Calculated properties

Sr2BN2I (P21/m)
functional: r²SCAN
conduction-band effective mass: 0.37 m0

Ni₂P (dinickel phosphide) (Pnma)
functional: r²SCAN
ωp: 3.98 eV
square root of the mean-square Fermi velocity: 3.14 ×10⁵ m/s
resistivity–mean free path product (ρλ): 11.0 ×10⁻¹⁶ Ω m²
ħω_p,min: 3.63 eV
ωp,max: 4.36 eV
resistivity scaling figure of merit ρλ for the best axis: 8.91 ×10⁻¹⁶ Ω m²

YTa₆Sn₆ (P6/mmm)
functional: r²SCAN
interband ε2 at 3 eV: 15
interband ε2 at 5 eV: 13

tetragonal Nb₅Ge₃
functional: r²SCAN
real part of the relative permittivity at 633 nm: 2.5
imaginary part of the dielectric constant at a wavelength of 633 nm: 25

NaH2I3 (Cmc21)
functional: r²SCAN+rVV10
Vzz(Na): 0.95 ×10²¹ V/m²
asymmetry parameter η of the Na EFG tensor: 0.03
unsigned quadrupole coupling constant (QCC) of Na: 2.39 MHz
highest-frequency Na NQR line: 1.20 MHz
Vzz(H): 1.36 ×10²¹ V/m²
asymmetry parameter η of the H EFG tensor: 0.01

Rb₃KAs₂O₅ (Cm)
functional: r²SCAN
energy offset between the first and second valence bands: 0.40 eV

ordered GeTe₀.₂Se₀.₈ (C2/m)
functional: r²SCAN
band-gap shift per unit pressure: -53.1 meV/GPa
calculated bandgap volume deformation potential αV: 2.73 eV
calculated hydrostatic deformation potential of the lowest direct gap (dE/d ln V): 2.73 eV
bulk modulus: 51.3 GPa

CeNiV₂O₈ (P3̄m1)
functional: r²SCAN+U
opposite-spin valence band edge below the VBM: 0.39 eV
conduction band edge splitting ΔEc between spin channels: 0.01 eV

ordered Bi₂Se₂.₅S₀.₅ (C2/m)
functional: r²SCAN+rVV10
energy offset between the first and second valence bands: 0.00 eV

SnSb₄O₁₂ (I4/mmm)
functional: r²SCAN
density-of-states mass of conduction electrons: 0.32 m0
effective density of states in the conduction band at 300 K: 4.6e+18 cm⁻³
energy separation to the next conduction band: 2.41 eV
hole eff. mass: 4.8 m0
hole DOS effective mass: 9.9 m0
effective valence band density of states (300 K): 7.9e+20 cm⁻³

marcasite-type ruthenium diphosphide
functional: r²SCAN
elastic tensor component C11: 416 GPa
elastic tensor component C12: 119 GPa
elastic tensor component C13: 131 GPa
elastic tensor component C22: 504 GPa
elastic tensor component C23: 44.6 GPa
elastic tensor component C33: 327 GPa

BaRh4As2 (P42/mnm)
functional: r²SCAN
density of electronic states at εF: 0.69 per eV per atom